DFT results

Pd<sub>5</sub>YAs (#123), (101) face, top layer a half layer of Pd, then Pd and Pd by r²SCAN -> Pd surface-atom displacement along the outward normal, referenced to the slab center -0.25 Å
Pt<sub>2</sub>ScLaSi<sub>2</sub> (#164), (10-12) face, top layer Si, then Pt by r²SCAN -> Si surface-atom displacement along the outward normal, referenced to the slab center -0.23 Å
CuAu-ordered Ga<sub>0.5</sub>Al<sub>0.5</sub>As, (001) face, top layer a half layer of Ga, then As by r²SCAN -> Ga surface-atom displacement along the outward normal, referenced to the slab center -1.20 Å
C<sub>13</sub>H<sub>14</sub>Cl<sub>2</sub>N<sub>2</sub>Zn (#11), (001) face, top layer 2 H, then 2 H and H<sub>2</sub>Cl by r²SCAN+rVV10 -> H surface-atom displacement along the outward normal, referenced to the slab center 0.19 Å
Ga<sub>2</sub>Sr<sub>2</sub>S<sub>5</sub> (#61), (001) face, top layer S, then Sr by r²SCAN -> S surface-atom displacement along the outward normal, referenced to the slab center -0.08 Å
C<sub>12</sub>H<sub>8</sub>N<sub>2</sub>O<sub>6</sub>U (#9), (010) face, top layer a half layer of O, then H (out of C<sub>2</sub>OH), a half layer of C, H, C<sub>2</sub>O (out of C<sub>2</sub>OH), a half layer of O and C by r²SCAN+rVV10 -> O surface-atom displacement along the outward normal, referenced to the slab center -0.03 Å
Pb<sub>3</sub>Zr<sub>5</sub>S (#193), (10-10) face, top layer Pb, then Zr by r²SCAN -> Pb surface-atom displacement along the outward normal, referenced to the slab center 0.14 Å
defect chalcopyrite zinc gallium telluride, (110) face, top layer a half layer of GaTe<sub>2</sub>, then Te by r²SCAN+rVV10 -> Ga surface-atom displacement along the outward normal, referenced to the slab center -0.51 Å
VBiPbO<sub>5</sub> (#12), (11-1) face, top layer Pb, then O by r²SCAN -> Pb surface-atom displacement along the outward normal, referenced to the slab center -0.19 Å
CaMoO<sub>4</sub> (calcium molybdate) (#141), (100) face, top layer O, then CaMoO<sub>2</sub> by r²SCAN -> O surface-atom displacement along the outward normal, referenced to the slab center -0.06 Å
TiBa<sub>2</sub>S<sub>4</sub> (#62), (100) face, top layer S (out of BaS), then Ba (out of BaS), Ba, 2 S, S, Ti, Ti, S, 2 S, Ba, BaS, BaS and Ba by r²SCAN+rVV10 -> S surface-atom displacement along the outward normal, referenced to the slab center -0.26 Å
YbPrSe<sub>3</sub> (#63), (021) face, top layer a half layer of Yb, then Se by r²SCAN+rVV10 -> Yb surface-atom displacement along the outward normal, referenced to the slab center -1.26 Å
InMg<sub>2</sub>AgSe<sub>4</sub> (#121), (001) face, top layer a half layer of Mg, then 2 Se by r²SCAN+rVV10 -> Mg surface-atom displacement along the outward normal, referenced to the slab center -2.20 Å
orthorhombic lithium titanyl phosphate, (010) face, top layer a half layer of Li, then O by r²SCAN -> Li surface-atom displacement along the outward normal, referenced to the slab center -0.36 Å
CuNiCr4Se8 (F-43m), (110) surface, ending in half a plane of Cr2Se4 over CuNiCr2Se4 by r²SCAN -> Cr surface-atom displacement along the outward normal, referenced to the slab center -0.26 Å
TiMgN<sub>2</sub> (#166), (10-14) face, top layer TiMgN2, then TiMgN2 by r²SCAN -> N surface-atom displacement along the outward normal, referenced to the slab center -0.01 Å, Mg surface-atom displacement along the outward normal, referenced to the slab center 0.04 Å, Ti surface-atom displacement along the outward normal, referenced to the slab center -0.13 Å
half-Heusler RhScTe, (110) face, top layer RhScTe, then RhScTe by r²SCAN -> Sc surface-atom displacement along the outward normal, referenced to the slab center -0.15 Å, Rh surface-atom displacement along the outward normal, referenced to the slab center -0.22 Å, Te surface-atom displacement along the outward normal, referenced to the slab center 0.17 Å
MgTa2O6 (P42/mnm), (100) surface, ending in 3 O over MgTa2 by r²SCAN -> O surface-atom displacement along the outward normal, referenced to the slab center 0.07 Å
SnSb2Te4 (R-3m), (10-14) surface, ending in half a plane of Sn over Te by r²SCAN+rVV10 -> Sn surface-atom displacement along the outward normal, referenced to the slab center -0.14 Å
ZnScInSe3 (Cmcm), (041) surface, ending in half a plane of ScSe4 over In by r²SCAN+rVV10 -> Sc surface-atom displacement along the outward normal, referenced to the slab center -0.53 Å
ZrNb2C3 (Immm), (103) surface, ending in ZrNb2C3 over ZrNb2C3 by r²SCAN -> C surface-atom displacement along the outward normal, referenced to the slab center 0.00 Å, Nb surface-atom displacement along the outward normal, referenced to the slab center -0.17 Å, Zr surface-atom displacement along the outward normal, referenced to the slab center -0.01 Å
Mn<sub>8</sub>CaS<sub>16</sub> (#164), (0001) face, top layer 4 S, then 4 Mn by r²SCAN+rVV10 -> S surface-atom displacement along the outward normal, referenced to the slab center 0.00 Å
FeSb<sub>2</sub>Tb<sub>6</sub> (P-62m), (10-10) face, Tb termination above Sb by r²SCAN+rVV10 -> Tb surface-atom displacement along the outward normal, referenced to the slab center -0.19 Å
Al<sub>4</sub>GaAu<sub>3</sub>Sr<sub>2</sub> (#115), (112) face, top layer AuAl, then Sr<sub>2</sub>AuGaAl<sub>2</sub> by r²SCAN -> Al surface-atom displacement along the outward normal, referenced to the slab center -0.24 Å, Au surface-atom displacement along the outward normal, referenced to the slab center -0.34 Å